{"formula": "B₄Mn₄NiZn", "sg": "No. 25", "xc": "r2SCAN", "maximum local magnetic moment [μB]": 2.87, "magnetisation μ_0M [T]": 1.30, "magnitude of the spin polarization at the Fermi level [%]": 12, "energy advantage of parallel spin alignment over the best alternative arrangement [meV per magnetic atom]": 36}
{"formula": "Fe₂Ni₃O₉Te", "sg": "No. 185", "xc": "r2SCAN", "calculated E_g (direct) [eV]": 0.97}